First-principles data

Compound	Case	Functional	Remark	Result
wurtzite AlN	Os_Al, most stable geometry for each charge state	HSE06	not checked against measurements	relaxation volume (charge -1, Fermi level at the valence band top) 6.1 Å³; relaxation volume (charge -1, Fermi level at the conduction band bottom) -0.9 Å³; slope of the formation energy with tensile biaxial strain in the (001) plane (charge -1, Fermi level at the valence band top) -359 meV/%; slope of the formation energy with tensile strain under uniaxial stress along [100] (charge -1, Fermi level at the valence band top) -127 meV/%
gas-phase dissociation IrCp(CNMe) → IrCp + CNMe	CNMe: methyl isocyanide	r2SCAN-D4//ωB97X-D3(BJ)	not checked against measurements; a ground state's spin is unsure	bond dissociation energy at 0 K 3.23 eV
vacant Si site near the interface between a pseudomorphic Si0.75Ge0.25 layer and its Si(001) substrate	d_int = 7.6 Å in Si0.75Ge0.25 (interface #1), 1NN shell: 1 Ge, 3 Si	TASK	one site in one model; the same calculation in HSE06 missed its lab check	transition level above valence band of Si0.75Ge0.25 (0/-1) 0.42 eV; transition level above valence band of Si0.75Ge0.25 (-1/-2) 0.57 eV
gas-phase reaction SiF4 + H2O → SiF3(OH) + HF	-	PBE0-D3(BJ)	-	magnitude of the transition state's imaginary frequency 849 cm-1; O-H distance in the transition state (breaking bond) 1.160 Å; Si-F distance in the transition state (breaking bond) 1.891 Å; F-H distance in the transition state (forming bond) 1.192 Å; Si-O distance in the transition state (forming bond) 1.750 Å
reactant complex of the gas-phase insertion TiCpCl3 + SiCl2 → Ti(SiCl3)CpCl2	in the singlet electronic state	PBE0-D3(BJ)//ωB97X-D3(BJ)	not checked against measurements	enthalpy at 298 K relative to the separated reactants -35.6 kJ/mol
bare Cu(111) slab	reaction SiH(NMe2)3 → SiH(NMe2)2* + NMe2* (SiH(NMe2)3 = tris(dimethylamino)silane), A = 0.88 nm² per cell	r2SCAN+rVV10	not checked against measurements	reaction energy (from the separated reactants to the adsorbed products) -0.99 eV
one hydrogen atom introduced into the amorphous Ta4N5 structure	one simulated sample, most stable site, local environment of Ta at 2.01, 2.24 and 2.31 Å, neglecting zero-point motion	RPBE on rescaled r2SCAN geometries	not checked against measurements; a learned potential made the glass	solution energy at the most stable site (per atom, from H2 gas) 0.02 eV
the gas-phase ion-pair formation e⁻ + MoOS2 → MoOS⁺ + S⁻ + e⁻	-	B2GP-PLYP-D3(BJ)//ωB97X-D3(BJ)	not checked against measurements	thermochemical threshold energy at 0 K 10.65 eV